{"formula": "low-density a-InGaZnO4 model with ρ = 5.53 g·cm⁻³", "case": "Zn atom (bonded to 4 O; 3.90 Å from the defect) at an O vacancy (charge 0; the missing O was bonded to 2 In and 1 Ga; nearest metals Ga at 1.2 Å, In at 1.8 Å, In at 2.6 Å, Ga at 3.3 Å and Zn at 3.6 Å)", "xc": "DFT-r2SCAN", "remark": "such values missed their lab check; a learned potential made the glass", "quadrupole coupling C_Q of ⁶⁷Zn [MHz]": 14.2, "field-gradient asymmetry η": 0.80}
{"formula": "amorphous indium gallium zinc oxide with an atomic ratio of In:Ga:Zn = 2:1:1", "case": "Zn atom (bonded to 4 O at 1.92 to 2.10 Å), defect-free, quenched sample 1", "xc": "DFT-r2SCAN", "remark": "such values missed their lab check; a learned potential made the glass", "quadrupole coupling C_Q of ⁶⁷Zn [MHz]": -23.7, "field-gradient asymmetry η": 0.83}
{"formula": "amorphous indium gallium zinc oxide with an atomic ratio of In:Ga:Zn = 2:2:1", "case": "Zn atom (bonded to 4 O; 3.35 Å from the defect) at interstitial H (charge +1; as a hydroxyl; nearest metals Ga at 2.2 Å, Ga at 2.5 Å, Ga at 2.7 Å, In at 2.8 Å and Ga at 3.3 Å)", "xc": "DFT-r2SCAN", "remark": "such values missed their lab check; a learned potential made the glass", "quadrupole coupling C_Q of ⁶⁷Zn [MHz]": -24.8, "field-gradient asymmetry η": 0.60}
{"formula": "amorphous indium gallium zinc oxide with an atomic ratio of In:Ga:Zn = 2:1:3", "case": "Zn atom (bonded to 4 O; 3.43 Å from the defect) at an O vacancy (charge 0; the missing O was bonded to 2 In, 1 Ga and 1 Zn; nearest metals Ga at 1.7 Å, In at 2.1 Å, In at 2.4 Å, Zn at 2.7 Å and Zn at 2.9 Å)", "xc": "HSE06 on r2SCAN geometries", "remark": "such values missed their lab check; a learned potential made the glass; it may ionize in a larger cell", "quadrupole coupling C_Q of ⁶⁷Zn [MHz]": 21.5}